| compound | symmetry | system | method | remark | result | experiment |
|---|---|---|---|---|---|---|
| BiIrSe | P213, no. 198 | As substitutional on Se | r2SCAN with HSE06 band edges | - | (0/-) charge transition level above the VBM 0.01 eV; (0/-) charge transition level below the CBM 1.17 eV | - |
| BaSn2O2(OH)2 | P21/m, no. 11 | O vacancy defect, 4f site at (0.15, 0.5, 0.72) | r2SCAN+rVV10 with HSE06 band edges | further charges may be stable | no. of unpaired e⁻ (charge +2) 0.00; no. of unpaired e⁻ (charge +1) 1; no. of unpaired e⁻ (charge 0) 0.00 | - |
| Li2MgBr4 | Cmmm, no. 65 | Eu substitutional on Li, optimal growth conditions for forming the defect | r2SCAN with HSE06 band edges | - | E_form at the VBM (q = +2) -4.18 eV; E_form at the VBM (q = +1) -3.00 eV; E_form at the VBM (q = 0) 2.27 eV; E_form at the VBM (q = -1) 7.70 eV; E_form at the VBM (q = -2) 13.59 eV; E_form at the VBM (q = -3) 19.94 eV | - |
| monoclinic HfO2 | P21/c | Ba on Hf's site next to Ba on Hf's site | HSE06 hybrid DFT | - | pair binding energy (EF at midgap, positive if bound) 0.31 eV; pair binding energy (EF at the CBM, positive if bound) 0.31 eV | - |
| θ-Al2O3 | C2/m | N on O's site next to interstitial H | HSE06 hybrid DFT | - | μ_spin(q = +2) 0 μ_B; μ_spin(q = 0) 0 μ_B; μ_spin(q = -2) 0 μ_B | - |
| Hg5Se4S | R3m, no. 160 | (11-20) surface, outermost layer Hg5Se4S, subsurface Hg5Se4S | r2SCAN+rVV10 | - | half the trace of the surface stress tensor (tensile positive) 0.3 N/m | - |
| CuAu-I ordered InGaAs2 | - | Zn substitutional on Ga, chemically ordered alloy | HSE06 hybrid DFT | - | μ_spin(q = -1) 0 μ_B | - |
| Na2CuAs | Cmcm, no. 63 | (100) surface, outermost layer Na, subsurface CuAs, from the bulk band edges | r2SCAN meta-GGA | - | valence band maximum below the vacuum level 2.39 eV | - |
| Hf3O3N2 | Cm, no. 8 | C substitutional on N, 2a (0.62, 0, 0.69) | r2SCAN with HSE06 band edges | further charges may be stable | photoluminescence linewidth at 300 K for recombination of a conduction-band electron with the defect in charge state 0 0.54 eV | - |
| Ni0.2Mg0.8Au2F8 | P21/c | random alloy | r2SCAN+U | - | ⟨dNN(Ni–F)⟩ 2.01 Å; ⟨dNN(Mg–F)⟩ 2.00 Å | - |
| stannite-type Cu2FeSnSe4 | - | (101) surface, outermost layer Sn, subsurface Se | r2SCAN meta-GGA | - | E_vac − EF 4.44 eV | - |
| Ir | P63/mmc | (10-11) surface, ending in half a plane of Ir over Ir and Ir | r2SCAN meta-GGA | - | E_vac − EF 5.42 eV | Ir (fcc, Fm-3m): work function 5.27 eV (298 K) |
| La2TiO5 | Pnma, no. 62 | Mn substitutional on Ti | HSE06 hybrid DFT | further charges may be stable | (2+/+) charge transition level above the VBM 0.33 eV; (2+/+) charge transition level below the CBM 4.80 eV; (+/0) charge transition level above the VBM 1.11 eV; (+/0) charge transition level below the CBM 4.01 eV; (0/-) charge transition level above the VBM 2.07 eV; (0/-) charge transition level below the CBM 3.06 eV | - |
| AgCuCdGeSe4 | I-4, no. 82 | In substitutional on Cd | r2SCAN+rVV10 with HSE06 band edges | - | (+/0) charge transition level above the VBM 0.81 eV; (+/0) charge transition level below the CBM 0.01 eV | - |
| InGaZnO4 | P2/m | Sn on Ga's site next to W on In's site, an ordered alloy | HSE06 hybrid DFT | Sn_Ga–W_In(+3) can rearrange into a lower defect | μ_spin(q = +3) 1 μ_B | - |
| TiAs2O7 | C2/c, no. 15 | Mo substitutional on As | r2SCAN with HSE06 band edges | - | PL FWHM (300 K, hole capture, initial charge 0) 0.73 eV | - |
| Y3CoO6 | Cmc21, no. 36 | (110) surface, outermost layer O, subsurface Y | r2SCAN+U | - | filled surface-state level above Ev 0.15 eV; half the trace of the surface stress tensor (tensile positive) 0.2 N/m | - |
| hexagonal elpasolite Cs2NaAlF6 | - | (01-12) surface, outermost layer Cs, subsurface F | r2SCAN meta-GGA | - | surface energy per unit area 0.31 J/m² | - |
| ZnGa2O4 | Imma | N on O's site, site 8i at 0.24 0.25 1.0 | r2SCAN with HSE06 band edges | - | zero-phonon line for hole capture in charge state -1 1.81 eV; E_rel (h⁺ capture at q = -1) 0.65 eV; mean phonon energy Eph for capture of a hole by the -1 charge state 49 meV; S (Huang–Rhys, lower bound) for h⁺ capture at q = -1 13.2; classical hole capture barrier from the configuration coordinate diagram (initial charge -1) 0.52 eV; luminescence peak if a centre of charge -1 captures a hole radiatively 1.16 eV | - |
| ScCuGe | P-62m, no. 189 | (10-10) surface, outermost layer ScCuGe, subsurface Cu and, on the other side, outermost layer Cu, subsurface Ge | r2SCAN meta-GGA | - | mean specific surface energy 1.75 J/m²; average tensile surface stress (τ11 + τ22)/2 0.9 N/m | - |
| alpha-quartz SiO2 | P3221 | As on Si's site next to C on Si's site | HSE06 hybrid DFT | the host may rearrange around As_Si–C_Si(-1) | pair binding energy ((As_Si-C_Si) (q = -1) formed from As_Si (q = -1) + C_Si (q = 0), positive if bound) 1.47 eV | - |
| Cu2GaAlO4 | P-3m1, no. 164 | (10-10) surface, outermost layer CuO2, subsurface GaAl, from the bulk band edges | r2SCAN meta-GGA | - | valence band maximum below the vacuum level 5.26 eV | - |
| K2Fe(SO4)2·6H2O | P21/c | (001) surface, ending in H (out of OH2) over H, OH (out of OH2), 2 O, H, K, SO2H, O, H, FeO2, H, O, SO2H, K, H, 2 O, OH2, H, H, OH2 and 2 O, from the bulk band edges | HSE06 hybrid DFT | - | valence band maximum below the vacuum level 5.42 eV | - |
| Sc2(SeO3)3 | P63/m, no. 176 | N substitutional on O, Wyckoff position 6h (0.13, 0.51, 0.25) | r2SCAN with HSE06 band edges | - | photoluminescence linewidth at 300 K for recombination of a conduction-band electron with the defect in charge state 0 0.64 eV | - |